Computed values

w-aluminum nitride, complex of a germanium-on-aluminum substitution and a silicon-on-aluminum substitution (GeAl–SiAl), charge -1, spin 1/2, about Cs symmetry, nucleus: N with 3 Al at 1.83 to 1.87 Å and 1 Ge at 2.03 Å, 2.03 Å from the atom with the most spin, mean of 2 alike | DD-PBE0 on HSE06 geometries (remark: this charge is never the stable one) | ¹⁴N Fermi contact hyperfine constant 5.60 MHz | dipolar hyperfine coupling T of ¹⁴N (A∥ = A_iso + 2T) 2.07 MHz | ¹⁴N NQCC 0.96 MHz | Voronoi spin population of the atom 0.043 electrons